Ag<sub>2</sub>CuMgF<sub>6</sub> in #14 / DFT-r2SCAN / atomic volume 12.1 Å^3/atom
ScMgIr2 in Fm-3m / DFT-r2SCAN / atomic volume 15.7 Å^3/atom
Zr4Cu3Ga in Pmm2 / DFT-r2SCAN / atomic volume 17.9 Å^3/atom
Hf<sub>2</sub>FeSb in #11 / DFT-r2SCAN / atomic volume 19.7 Å^3/atom